1. HfMgN2 (I41/amd, #141), p-type transport: r2SCAN with spin–orbit coupling (PF/τ)_max (300 K) 7.4 ×10¹⁰ W/(m K² s), (PF/τ)_max (600 K) 27 ×10¹⁰ W/(m K² s), (PF/τ)_max (900 K) 56 ×10¹⁰ W/(m K² s)
2. HoNaSe2 (R-3m, #166), p-type transport: HSE06 (PF/τ)_max (300 K) 13 ×10¹⁰ W/(m K² s), (PF/τ)_max (600 K) 37 ×10¹⁰ W/(m K² s), (PF/τ)_max (900 K) 60 ×10¹⁰ W/(m K² s)
3. Cu3PSSe3 (Cm, #8), free carriers (electrons): r2SCAN with spin–orbit coupling (remark: The undoped crystal's own electrons and holes change the coefficient by 10 μV/K or more up to 10¹⁸ per cm³ at 600 K and up to 10¹⁹ at 900 K, and the second set's often at heavier doping and lower temperature too. Those values hang on the gap, and on giving electrons and holes the same relaxation time. r2SCAN usually makes a gap too narrow. HSE06 gives these bands a gap of 1.10 eV) (PF/τ)_max (300 K) 5.1 ×10¹⁰ W/(m K² s), (PF/τ)_max (600 K) 19 ×10¹⁰ W/(m K² s), (PF/τ)_max (900 K) 36 ×10¹⁰ W/(m K² s)
4. BaCdGe (P63/mmc, #194), p-type transport: r2SCAN with spin–orbit coupling (remark: The undoped crystal's own electrons and holes change the coefficient by 10 μV/K or more up to 10²⁰ per cm³ at 300 K, up to 10²⁰ at 600 K and up to 10²⁰ at 900 K, and the second set's often at heavier doping and lower temperature too. Those values, of which some even have their sign reversed, hang on the overlap, and on giving electrons and holes the same relaxation time. r2SCAN can close a real gap. HSE06 gives these bands no gap) (PF/τ)_max (300 K) 2.1 ×10¹⁰ W/(m K² s), (PF/τ)_max (600 K) 6.0 ×10¹⁰ W/(m K² s), (PF/τ)_max (900 K) 16 ×10¹⁰ W/(m K² s)